Simulation summary

At the hybrid DFT (HSE06) level, Se on C's site in C (space group Fd-3m) (charge +1, spin 1/2, about Cs symmetry, nucleus: C with 3 C at 1.50 to 1.53 Å and 1 Se at 1.79 Å, 1.79 Å from the atom with the most spin) shows an isotropic HFCC for ¹³C of 68.1 MHz, an axial component b of the carbon-13 hyperfine tensor (A∥ = a + 2b) of 11.9 MHz, a spin-up minus spin-down electron count in the atom's Voronoi cell of 0.104 electrons, a s-orbital spin population in the atom's PAW sphere of 0.010 electrons and a p-orbital spin population in the atom's PAW sphere of 0.060 electrons.

At the r2SCAN on HSE06 geometries level, the (O$_{i}$–Ti$_{Si}$) defect complex in 4H-carborundum (4H polytype, charge +1, spin 1/2, on the quasi-cubic site of Si, about Cs symmetry, nucleus: C with 4 Si at 1.88 to 1.89 Å, 2.9 Å from the atom with the most spin, mean of 2 alike) (remark: in a test radical the isotropic part was over 25% off the all-electron value) shows an isotropic HFCC for ¹³C of 17.6 MHz and an axial component b of the carbon-13 hyperfine tensor (A∥ = a + 2b) of 5.00 MHz.